- zircon-type ZrSiO<sub>4</sub>, N at an interstitial site, minimum-energy geometry along the jump path: DFT-r2SCAN (remark: not checked against measurements) minimum principal component of the elastic dipole tensor, charge state +3, Fermi level at the valence band maximum (positive for expansion) 1.8 eV, second-largest principal value of the elastic dipole tensor P<sub>ij</sub> at q = +3 with the Fermi level at the valence band edge (positive sign for expansion) 14.3 eV, largest principal elastic dipole component, q = +3, Fermi level referenced to and set at the VBM (positive sign for lattice dilation) 19.6 eV
- *MoOI<sub>4</sub> → *MoI<sub>4</sub> + *O on Mo<sub>5</sub>Si<sub>3</sub>(110) (Si-terminated): harmonic transition-state theory on rev-vdW-DF2 (remark: this method missed its lab check on barriers; the barrier may be far too high, as the path may not begin at the reactant's lowest pose) log₁₀ of the forward rate constant k<sub>f</sub> (s⁻¹) at 200 °C 4.2, log₁₀ of the forward rate constant k<sub>f</sub> (s⁻¹) at 300 °C 5.7, log₁₀ of the forward rate constant k<sub>f</sub> (s⁻¹) at 400 °C 6.8, 300 °C reverse rate constant per site at unit coverages, log10(k/s⁻¹) 3.0, log10 γ at 300 °C, γ = reaction probability per gas-surface collision 0.0
- β-Ga2O3 (C2/m), C on O's site next to a vacancy of O, on the O site with 3 Ga neighbours at a mean 1.91 Å and the O site with 4 Ga neighbours at a mean 2.01 Å, net spin 1 μB at charge +1 and 0 μB at charge 0, in a metastable form at charge 0: HISS (remark: one charge is never the lowest (negative U)) ΔQ (+1/0) 3.24 amu^½ Å, largest single-atom relaxation between charge states +1 and 0 0.37 angstrom
- Ga replacing Si near the interface of SiO<sub>2</sub> on the polar Al<sub>0.25</sub>Ga<sub>0.75</sub>N surfaces, N-face (000-1) Al<sub>0.25</sub>Ga<sub>0.75</sub>N/a-SiO<sub>2</sub> interface 2, site 5.8 Å into the SiO<sub>2</sub>, bonded to 4 O: TASK (remark: one site in one model; includes a wider rearrangement of the stack; involves a charge at which the stack's own anions bond to each other; the same calculation in HSE06 missed its lab check) U_eff = E(q+1) + E(q−1) − 2E(q) at q = 0 0.16 eV
- gas-phase ligand exchange MoCp(CO)2(NO) + Al(CH3)3 → Mo(CH3)(CO)2(NO) + Al(CH3)2Cp: PBE0-D3(BJ)//ωB97X-D3(BJ) (ωB97X-V for some structures) (remark: not checked against measurements; the saddle lies below the separated products) activation enthalpy at 298 K relative to the separated reactants on the singlet surface 177.1 kJ mol⁻¹
- Si(100)-(2×1), with one H on each dimer atom, reaction Si-H* + Cu(dmap)2 → Si-Cu(dmap)* + Hdmap (ligand exchange on a hydrogen-ended surface; dmap = 1-dimethylamino-2-propoxo), 1.18 nm² cell: r2SCAN+rVV10 (remark: not checked against measurements; a lower path may exist; the saddle may be that of another motion) overall energy barrier including desorption (largest rise from any state to a later one) 1.11 eV
- α-cristobalite SiO<sub>2</sub>(101) slab bearing 4.9 single silanols (≡Si-OH) per square nanometer of surface, band of the bend of OH bonded to Hf and Si (the lower in wavenumber of 2 such; one mode per cell) at the reacting site before the step Hf-O-H* + AlMe3 → Hf-O-AlMe2* + CH4 (earlier: HfCl4 binds at O-H and loses Cl as HCl, then H2O replaces the grafted group's Cl with OH, releasing HCl (three times)), cell area 1.6 nm²: DFT-PBEsol (remark: not checked against measurements; less sure, as it couples to atoms that were held) IR band intensity per simulation cell (electric field along the surface normal) 22 km/mol
- vacancy-compensated Lu-doped Pca2₁ HfO<sub>2</sub>, Lu on 6.25% of cation sites and vacancies on 1.56% of O sites, (001)-oriented film at -2% epitaxial strain, biaxial, one Hf<sub>30</sub>Lu<sub>2</sub>O<sub>63</sub> special quasirandom structure, uniform switching through the t-phase: r2SCAN+rVV10 average volume per cation in the transition-state structure 32.43 Å^3, calculated VBM–CBM gap (at the transition state) 4.28 eV